First-principles data

SnCd2HgSe4 (I-4)
functional: CAM-B3LYP
remark: doubtful: it includes the strain energy of another functional's geometry
E_mix (ref. SnHg₃Se₄ and SnCd₃Se₄, both I4̄2m): 1.604 meV atom⁻¹

La₂IrPd intermetallic (Fm3̄m, No. 225)
functional: r2SCAN meta-GGA
D(E) averaged from about 0.4 eV below to about 0.4 eV above E_F: 0.557 states/eV per atom

Ta₅W₃ intermetallic (P4/mmm, No. 123), Pb incorporated on the Ta sublattice (site 3 of 3), 1-in-20 replacement
functional: r2SCAN+SOC
substitutional energy: 2.11 eV

Cs₂TlSb (cesium thallium antimonide) (Imm2, No. 44), (100)-oriented surface, 9.2 Å thin film
functional: HISS+SOC
calculated E_g: 1.06 eV